HSE gives a missing oxygen atom with 2 added hydrogen atoms near the interface of o-Hf0.5Zr0.5O2(100) on a-SiO2 (5.7 Å from interface 1 on the amorphous SiO2 side) (remark: one site in one model; includes a wider rearrangement of the stack; not checked against measurements) a binding energy (positive if bound) relative to 2 separate atoms of interstitial H 2.8 Å into the amorphous SiO2 (Fermi level at mid-gap of orthorhombic Hf0.5Zr0.5O2) of 1.52 eV.